tetragonal TiW4Si3 (#140) by r2SCAN => D_calc 12.64 g/cm3, energy relative to competing phases 17 meV atom⁻¹, cohesive energy (E_coh) 6.64 eV/atom, DOS(EF) 0.39 per eV per atom
monoclinic NiCoSnO5 (#9) by r²SCAN+U+rVV10 => D_calc 6.63 g/cm3, energy relative to competing phases 91 meV atom⁻¹
monoclinic Mn2FeRe2F15 (#9) by r²SCAN+U => D_calc 5.03 g/cm3, energy relative to competing phases 32 meV atom⁻¹
CoSi(BO3)2 (R-3) by r²SCAN+U => D_calc 4.12 g/cm3, energy relative to competing phases 75 meV atom⁻¹
tetragonal PdZrF8 (#84) by r²SCAN+rVV10 => D_calc 3.62 g/cm3, cohesive energy (E_coh) 4.39 eV/atom
orthorhombic Ba2ZnZrS5 (#36) by r2SCAN => D_calc 4.33 g/cm3, energy relative to competing phases 25 meV atom⁻¹, cohesive energy (E_coh) 4.82 eV/atom
hexagonal Mo3GaC2 (#187) by r2SCAN => D_calc 8.73 g/cm3
monoclinic VPO4·2H2O (#14) by r²SCAN+U => D_calc 2.67 g/cm3, energy relative to competing phases 5 meV atom⁻¹
monoclinic Bi2CoO5 (#14) by r²SCAN+U+rVV10 => D_calc 8.90 g/cm3, energy relative to competing phases 25 meV atom⁻¹
Li3NbO3 (Pmn21) by r2SCAN => D_calc 4.01 g/cm3, energy relative to competing phases 57 meV atom⁻¹, cohesive energy (E_coh) 5.10 eV/atom
hexagonal LiZr2S3 (#182) by r2SCAN => D_calc 4.56 g/cm3, energy relative to competing phases 20 meV atom⁻¹, cohesive energy (E_coh) 5.41 eV/atom, DOS(EF) 0.06 per eV per atom
orthorhombic Ta2ON2 (#31) by r2SCAN => D_calc 11.75 g/cm3, energy relative to competing phases 42 meV atom⁻¹, cohesive energy (E_coh) 7.47 eV/atom, DOS(EF) 0.01 per eV per atom